Compound, Symmetry, Theory, Remark, Energy of mixing from CuZn and CuPd in the Pm-3m structure [meV/atom]
Cu-Zn-Pd compound Cu2ZnPd, #225, PET-OMAD-S (machine-learned potential), doubtful: the cell and its end members may not have kept one structure, -75.48